[r2SCAN] Ti11MnO4 [P6_3/mmc]: mean atomic volume = 13.3 Å³ per atom